Computed values

cubic LiCl (100)/rhombohedral RbLuSe2 (0001) heterointerface
functional: r²SCAN+rVV10 with HSE06 band edges
ΔEv (LiCl relative to RbLuSe2): -6.05 eV
ΔEc (LiCl relative to RbLuSe2): -0.810 eV

zinc-blende BeTe (100)/tetragonal Ga2AsP (001) [zincblende (100)] heterointerface, fit 4
functional: r²SCAN+rVV10 with HSE06 band edges
ΔEv (BeTe relative to Ga2AsP): -0.464 eV
ΔEc (BeTe relative to Ga2AsP): 0.160 eV

Fm-3m Ag(100) on Cmcm Sr3Sn2O7(100)
functional: r²SCAN+rVV10
minimum atom–atom distance between film and substrate: 2.45 Å
interface dipole barrier: 2.02 eV

cubic CaO (100) with a bcc Na (100) overlayer
functional: r²SCAN+rVV10 with HSE06 band edges
remark: this method failed a lab check: a barrier's change between two metals on one substrate
n-type Schottky barrier: 1.63 eV
p-type Schottky barrier: 3.68 eV

orthorhombic HfGeTe4 (010)/orthorhombic Sc2Se3 (001) interface
functional: r²SCAN+rVV10
W_sep: 0.376 J m-2
minimum atom–atom distance between film and substrate: 3.06 Å
interface dipole barrier: -0.402 eV

cubic CdF2 (110)/cubic Pr2O3 (110) heterointerface
functional: r²SCAN+rVV10 with HSE06 band edges
remark: 4f levels left out
ΔEv (CdF2 relative to Pr2O3): -1.95 eV
ΔEc (CdF2 relative to Pr2O3): -1.77 eV

cubic Mg2Sn (111)/wurtzite-derived Zn2PN3 (100) heterointerface
functional: r²SCAN+rVV10 with HSE06 band edges
ΔEv (Mg2Sn relative to Zn2PN3): 2.13 eV
ΔEc (Mg2Sn relative to Zn2PN3): -2.04 eV

cubic InP (110)/monoclinic Ba3As14 (010) interface
functional: r²SCAN+rVV10
W_sep: 0.482 J m-2
minimum atom–atom distance between film and substrate: 2.29 Å
interface dipole barrier: 0.818 eV

hexagonal Ti2GaC (0001)/orthorhombic Ba3P4 (010) interface
functional: r²SCAN+rVV10
remark: this method failed a lab check: work of separation
W_sep: 2.73 J m-2

bcc Mo (110)/hexagonal MoN (10-10) interface
functional: r²SCAN+rVV10
W_sep: 4.63 J m-2
minimum atom–atom distance between film and substrate: 2.14 Å
contact potential difference: 0.236 eV

hexagonal LaZn5 (0001)/trigonal CaI2 (0001) interface
functional: r²SCAN+rVV10
minimum atom–atom distance between film and substrate: 3.65 Å
interface dipole barrier: 0.448 eV

Zr3In5Te2 (I4/mmm)
functional: r²SCAN
density: 7.74 g cm⁻³
energy relative to competing phases: 42 meV/atom
atomisation energy per atom: 3.90 eV/atom
total density of states (TDOS) at EF: 0.52 per eV per atom

Co3Ni5 (P2/m)
functional: r²SCAN
formation energy from the elements: 0.00 eV/atom

hexagonal WC (10-10)/cubic Li3Sb (100) interface
functional: r²SCAN+rVV10
remark: this method failed a lab check: work of separation
W_sep: 1.73 J m-2

2D heterostructure Mo0.75W0.25Te2/ZrS2
functional: r²SCAN+rVV10 with HSE06 band edges
remark: unreliable, as it has next to no gap
ΔEc (Mo0.75W0.25Te2 relative to ZrS2): 1.17 eV

Hf2SiB (I4_1md)
functional: r²SCAN
bulk elastic modulus: 183 GPa

rhombohedral LaAlO3 (10-14)/tetragonal Ga2AsP (112) [zincblende (110)] interface
functional: r²SCAN+rVV10
W_sep: 1.59 J m-2
minimum atom–atom distance between film and substrate: 1.94 Å
interface dipole barrier: -1.88 eV

InSc3O (Pm-3m)
functional: r²SCAN
magnetization M: 0.00 μ_B/atom

Pnma NdGaO3(110) on P42/mnm TiO2(101)
functional: r²SCAN+rVV10
W_sep: 1.95 J m-2
minimum atom–atom distance between film and substrate: 1.89 Å
interface dipole barrier: -0.872 eV

GaNiHf6Sb (P-6)
functional: r²SCAN
calculated bandgap: 0.00 eV

ZnNb2Hf4B10 (R-3m)
functional: r²SCAN
magnetization M: 0.00 μ_B/atom

cubic SrTiO3 (110)/orthorhombic V2MoO8 (010) heterointerface
functional: r²SCAN+rVV10 with HSE06 band edges
ΔEv (SrTiO3 relative to V2MoO8): -0.166 eV
ΔEc (SrTiO3 relative to V2MoO8): 1.22 eV

F-43m ZnSe(110) on P213 ZrOS(110)
functional: r²SCAN+rVV10 with HSE06 band edges
ΔEv (ZnSe relative to ZrOS): 1.27 eV
ΔEc (ZnSe relative to ZrOS): 0.130 eV

P42/mnm CrO2(110) on Immm V3B4(001)
functional: r²SCAN+rVV10
minimum atom–atom distance between film and substrate: 1.51 Å
contact potential difference: 1.95 eV